Simulation summary

DFT (LDA) gives tetragonal mercurous iodide (I4/mmm, no. 139) (at a pressure of 1 GPa) a harmonic average of the effective mass of holes over crystal directions of 0.423 m_0.
SCAN predicts that trigonal NaGeBiTe₃ (P3m1, no. 156) ([0001] axis strained uniaxially by +2%) has a harmonic average of the effective mass of holes over crystal directions of 0.433 m_0.
DFT-HSE06 predicts that orthorhombic ordered Cs₀.₅Rb₀.₅AgS₀.₅Se₀.₅ (Amm2, no. 38) (remark: doubtful) has a harmonic average of the effective mass of holes over crystal directions of 1.380 m_0.
DFT-PBEsol gives cubic Li₆PO₅F (F4̄3m, no. 216) (remark: doubtful) a harmonic average of the effective mass of holes over crystal directions of 3.808 m_0.